{"compound": "WMoSn", "space_group": "I4/mmm", "system": "-1% (001) biaxial strain", "method": "CHGNet 0.3.0 (machine-learned potential)", "remark": "doubtful: it relaxed to a cell whose proportions differ from the given one's by over 8%", "energy relative to the unstrained cell [meV/atom]": 1.361, "mean in-plane stress, positive in tension [GPa]": -1.107}
{"compound": "4H-Ge", "system": "ε_[11-20] = -1.6%, uniaxial", "method": "Tersoff (force field)", "energy relative to the unstrained cell [meV/atom]": 2.603, "uniaxial stress, positive in tension [GPa]": -2.292}
{"compound": "MgZnO2", "space_group": "P-4m2", "system": "+2% uniaxial strain along [001]", "method": "PBEsol", "energy relative to the unstrained cell [meV/atom]": 0.667, "uniaxial stress, positive in tension [GPa]": 1.087}
{"compound": "fluorite-type CoSi2", "space_group": "Fm-3m", "system": "-1% uniaxial strain along [111]", "method": "CHGNet 0.3.0 (machine-learned potential)", "energy relative to the unstrained cell [meV/atom]": 0.368, "uniaxial stress, positive in tension [GPa]": -0.688}
{"compound": "AlP", "space_group": "P42/mnm", "system": "-1.5% biaxial strain in the (100) plane", "method": "LDA", "energy relative to the unstrained cell [meV/atom]": 2.730, "mean in-plane stress, positive in tension [GPa]": -1.329}
{"compound": "Mg3Zn4O7", "space_group": "R3m", "system": "+3% biaxial strain parallel to (0001), zero out-of-plane strain", "method": "rigid-ion Morse (force field)", "energy relative to the unstrained cell [meV/atom]": 19.55, "mean in-plane stress, positive in tension [GPa]": 8.229}
{"compound": "CdHg3STe3", "space_group": "Amm2", "system": "+0.8% (001) biaxial strain", "method": "r2SCAN+D4", "energy relative to the unstrained cell [meV/atom]": 0.464, "mean in-plane stress, positive in tension [GPa]": 0.273}
{"compound": "MgHg4STe4", "space_group": "Imm2", "system": "-3% uniaxial strain along [001], other dimensions held", "method": "N12", "energy relative to the unstrained cell [meV/atom]": 4.711, "uniaxial stress, positive in tension [GPa]": -1.452}